DFT results

Calculations on a (110) film of Ti4AlSb (about 10 Å thick (on the ordered crystal's own axes), with Ta for the outermost Ti) with PBEsol yield a work function Φ of 3.69 eV.
With HSEsol, we obtain for the Ti5Au2Al(100) surface (I4/mmm) (8.0 Å thick layer) a work function Φ of 4.09 eV.